Task: estimate the r2SCAN+rVV10 result for ZrO2 in the tetragonal P42/nmc phase with 6.25% germanium and 6.25% tin substitution on the cation sublattice (fully relaxed Zr28Ge2Sn2O64 supercell, one special quasi-random structure) (remark: not checked against measurements).
Answer: shortest axis of the pseudocubic unit cell 5.063 Å, second-longest pseudocubic lattice parameter 5.071 Å and max(a_pc, b_pc, c_pc) 5.237 Å

Task: estimate the r2SCAN+rVV10 result for antipolar orthorhombic (Pbca) HfO2 with La on 6.25% of the cation sites, compensating vacancies on 1.56% of the O sites and uncompensated vacancies on 1.56% of the O sites (stress-free, one quasi-random Hf30La2O62 cell) (remark: not checked against measurements).
Answer: shortest axis of the pseudocubic unit cell 5.011 Å, second-longest pseudocubic lattice parameter 5.086 Å and max(a_pc, b_pc, c_pc) 5.246 Å

Task: estimate the r2SCAN+rVV10 result for HfO2 in the tetragonal P42/nmc phase with 3.12% calcium and 3.12% tungsten substitution on the cation sublattice (fully relaxed Hf30CaWO64 supercell, one special quasi-random structure) (remark: not checked against measurements).
Answer: shortest axis of the pseudocubic unit cell 5.061 Å, second-longest pseudocubic lattice parameter 5.062 Å and max(a_pc, b_pc, c_pc) 5.178 Å

Task: estimate the r²SCAN result for ZrO2 in the centrosymmetric, antipolar orthorhombic Pbca structure (film constrained in plane to the (101) net of the polar phase, biaxially strained by +1%, in its own energetically favored orientation) (remark: not checked against measurements).
Answer: shortest axis of the pseudocubic unit cell 5.069 Å, second-longest pseudocubic lattice parameter 5.123 Å and max(a_pc, b_pc, c_pc) 5.293 Å

Q: What does GGA-PBEsol give for orthorhombic Pbcn (No. 60) HfO2 with Ca on 3.12% of the cation sublattice, compensating vacancies on 1.56% of the O sublattice and uncompensated vacancies on another 3.12% of the O sublattice (fully relaxed Hf31CaO61 supercell, one special quasi-random structure) (remark: not checked against measurements)?
A: The shortest axis of the pseudocubic unit cell is 4.923 Å, the second-longest pseudocubic lattice parameter is 5.190 Å and the max(a_pc, b_pc, c_pc) is 5.671 Å.

Task: estimate the r2SCAN+rVV10 result for non-polar orthorhombic Hf0.5Zr0.5O2 (space group Pbcn) co-doped with 6.25 cat.% Y and 6.25 cat.% Ta (Hf14Zr14Y2Ta2O64 SQS supercell, one configuration, matched to the polar phase's (001) plane at -2% biaxial strain, own lowest-energy orientation) (remark: not checked against measurements).
Answer: shortest axis of the pseudocubic unit cell 4.949 Å, second-longest pseudocubic lattice parameter 5.150 Å and max(a_pc, b_pc, c_pc) 5.722 Å

Task: estimate the HSE06 result for t-phase (P42/nmc) ZrO2 with Sr dopants on 3.12% of cation sites and both compensating (1.56%) and uncompensated (1.56%) vacancies on the O sublattice (fully relaxed Zr31SrO62 supercell, one special quasi-random structure) (remark: not checked against measurements).
Answer: shortest axis of the pseudocubic unit cell 5.093 Å, second-longest pseudocubic lattice parameter 5.093 Å and max(a_pc, b_pc, c_pc) 5.192 Å

Q: What does r²SCAN give for P21/c monoclinic HfO2 with cation-site La (3.12%) and anion-site H (1.56%) (fully relaxed Hf31LaO63H supercell, one special quasi-random structure) (remark: not checked against measurements)?
A: The shortest axis of the pseudocubic unit cell is 5.133 Å, the second-longest pseudocubic lattice parameter is 5.194 Å and the max(a_pc, b_pc, c_pc) is 5.305 Å.

Task: estimate the r2SCAN+rVV10 result for ferroelectric orthorhombic (Pca2_1) ZrO2 with 1.56% uncompensated oxygen vacancies (per O site) (sharing the in-plane lattice of the polar phase's (111) film at 0% biaxial strain, in the orientation where its own energy is lowest, Zr32O63 computational cell) (remark: not checked against measurements).
Answer: shortest axis of the pseudocubic unit cell 5.062 Å, second-longest pseudocubic lattice parameter 5.075 Å and max(a_pc, b_pc, c_pc) 5.268 Å

Q: What does LDA give for Al,P co-doped antipolar orthorhombic Pbca Hf0.5Zr0.5O2 with 3.12% Al and 3.12% P on the cation sites (fully relaxed Hf15Zr15AlPO64 supercell, one special quasi-random structure) (remark: not checked against measurements)?
A: The shortest axis of the pseudocubic unit cell is 4.964 Å, the second-longest pseudocubic lattice parameter is 5.019 Å and the max(a_pc, b_pc, c_pc) is 5.185 Å.

Task: estimate the r2SCAN+rVV10 result for (Ta, N)-codoped ZrO2 in the antipolar Pbca structure (6.25% cation and 3.12% anion substitution, respectively) (fully relaxed Zr30Ta2O62N2 supercell, one special quasi-random structure) (remark: not checked against measurements).
Answer: shortest axis of the pseudocubic unit cell 5.024 Å, second-longest pseudocubic lattice parameter 5.080 Å and max(a_pc, b_pc, c_pc) 5.250 Å

Q: What does r2SCAN+rVV10 give for (Sc, Mo) co-doped monoclinic HfO2 (P21/c) with 12.5% Sc and 6.25% Mo on the cation sites (fully relaxed Hf26Sc4Mo2O64 supercell, one special quasi-random structure) (remark: not checked against measurements)?
A: The shortest axis of the pseudocubic unit cell is 5.071 Å, the second-longest pseudocubic lattice parameter is 5.171 Å and the max(a_pc, b_pc, c_pc) is 5.237 Å.

Q: What does LDA give for tetragonal (P42/nmc) ZrO2 with N on 3.12% of the anion sites and compensating vacancies on 1.56% of the O sites (clamped to the polar phase's (111) plane at +2% biaxial strain, in its own lowest orientation, Zr32O61N2 cell) (remark: not checked against measurements; the tetragonal cell is distorted, and is tetragonal only on average)?
A: The shortest axis of the pseudocubic unit cell is 5.070 Å, the second-longest pseudocubic lattice parameter is 5.090 Å and the max(a_pc, b_pc, c_pc) is 5.153 Å.

Task: estimate the LDA result for monoclinic (P21/c) Hf0.25Zr0.75O2 with Mg on 3.12% of the cation sites and compensating vacancies on 1.56% of the O sites (stress-free, one quasi-random Zr24Hf7MgO63 cell) (remark: not checked against measurements).
Answer: shortest axis of the pseudocubic unit cell 5.082 Å, second-longest pseudocubic lattice parameter 5.161 Å and max(a_pc, b_pc, c_pc) 5.236 Å

Q: What does r2SCAN+rVV10 give for polar o-ZrO2 with 6.25% of the cations replaced by La and 1.56% of the O sites left vacant as compensation (Zr30La2O63 SQS supercell, one configuration, matched to the polar phase's (001) plane at -2% biaxial strain, own lowest-energy orientation) (remark: not checked against measurements)?
A: The shortest axis of the pseudocubic unit cell is 4.985 Å, the second-longest pseudocubic lattice parameter is 5.194 Å and the max(a_pc, b_pc, c_pc) is 5.322 Å.

Q: What does r²SCAN give for antipolar orthorhombic (Pbca) HfO2 with Sr on 3.12% of the cation sites and Mo on 3.12% of the cation sites (stress-free, one quasi-random Hf30SrMoO64 cell) (remark: not checked against measurements)?
A: The shortest axis of the pseudocubic unit cell is 5.019 Å, the second-longest pseudocubic lattice parameter is 5.079 Å and the max(a_pc, b_pc, c_pc) is 5.237 Å.